DFT results

[hybrid DFT (HSE06)] alpha-quartz silica, Mg replacing Si paired with Li at an interstitial site (Mg_Si–Li_i), charge 0, spin 1/2, about C1 symmetry, nucleus: Si with 4 O at 1.60 to 1.63 Å, 3.32 Å from the atom with the most spin (remark: the isotropic part lacks core polarization): weakest principal silicon-29 hyperfine coupling = 0.29 MHz, median-magnitude eigenvalue of A(²⁹Si) = 1.57 MHz, ²⁹Si principal hyperfine coupling constant of largest magnitude = 1.66 MHz
[r²SCAN with HSE06 band edges] MgZn3Se4 (P-43m, No. 215), Cu replacing Zn (Cu_Zn), ordered alloy, under the most favorable growth conditions for the defect, Δμ_Cu = -0.15 eV and Δμ_Zn = -1.44 eV relative to the elemental phases (remark: not checked against measurements): formation energy (charge +1, Fermi level at VBM) = 0.36 eV, formation energy (charge 0, Fermi level at VBM) = 0.67 eV, formation energy (charge -1, Fermi level at VBM) = 1.66 eV, energy of defect formation with the Fermi level at the gap centre = 0.34 eV
[HSE06 on r²SCAN geometries] amorphous In-Zn mixed oxide with a molar In-to-Zn ratio of 1:1, O atom (bonded to 2 In and 2 Zn at 2.00 to 2.23 Å), defect-free quenched configuration #6 (remark: such values missed their lab check; a learned potential made the glass): ¹⁷O C_Q = -1.68 MHz
[HSE06 on r²SCAN geometries] amorphous In-Ga-Zn oxide (In:Ga:Zn = 2:1:1), O atom (bonded to 1 In, 2 Ga and 1 Zn; 3.57 Å from the defect) at interstitial H (charge +1; as a hydroxyl; nearest metals Ga at 2.4 Å, Ga at 2.6 Å, Ga at 2.8 Å, In at 3.1 Å and Zn at 3.1 Å) (remark: such values missed their lab check; a learned potential made the glass): ¹⁷O C_Q = 4.49 MHz